{"compound": "Pd₄Sn₃Sr₂", "space_group": "Cmce, orthorhombic", "method": "r²SCAN", "formation energy from the elements [eV atom⁻¹]": -0.71}
{"compound": "C₂SiTa₄", "space_group": "Cmcm, orthorhombic", "method": "r²SCAN", "formation energy from the elements [eV atom⁻¹]": -0.63}
{"compound": "AgInTe₄Zn₂", "space_group": "I4̄, tetragonal", "method": "HSE06+D3", "formation energy from the elements [eV atom⁻¹]": -0.41}
{"compound": "GaGePSr₂", "space_group": "P2₁/m, monoclinic", "method": "r²SCAN", "formation energy from the elements [eV atom⁻¹]": -0.87}
{"compound": "La₂Tc₂U", "space_group": "P4/mbm, tetragonal", "method": "r2SCAN+rVV10", "formation energy from the elements [eV atom⁻¹]": 0.06}
{"compound": "Ge₂Mn₂Th", "space_group": "I4/mmm, tetragonal", "method": "r²SCAN", "formation energy from the elements [eV atom⁻¹]": -0.60}
{"compound": "CaCu₂O₂", "space_group": "I4₁/amd, tetragonal", "method": "r2SCAN+U+rVV10", "formation energy from the elements [eV atom⁻¹]": -1.63}
{"compound": "B₂Mg₂Rh₅Si", "space_group": "P4/mbm, tetragonal", "method": "r²SCAN", "formation energy from the elements [eV atom⁻¹]": -0.75}
{"compound": "LiGaS2", "space_group": "Pna21", "method": "r²SCAN", "formation energy from the elements [eV atom⁻¹]": -1.19}
{"compound": "RbPaO3", "space_group": "Pm-3m", "method": "r²SCAN", "formation energy from the elements [eV atom⁻¹]": -3.36}
{"compound": "ordered In₀.₅Al₀.₅Se", "space_group": "I4/mcm, tetragonal", "method": "r²SCAN", "formation energy from the elements [eV atom⁻¹]": -0.85}
{"compound": "SrCa3O4", "space_group": "C2/m", "method": "r²SCAN", "formation energy from the elements [eV atom⁻¹]": -3.13}